First-principles data

r2SCAN meta-GGA predicts that molecular O2 at an interstitial site in a-InGaZnO4 with a reduced density of 4.75 g/cm³ (site bordering a void, geometry at charge 0: spin-triplet O2, both O atoms without metal bonds) (remark: a learned potential made the glass; not checked against measurements, and a related check on crystals missed; one site in one model) has a transition level below conduction band (0/-2) of 0.34 eV, a transition level below conduction band (0/-1) of 0.62 eV and a transition level below conduction band (-1/-2) of 0.07 eV.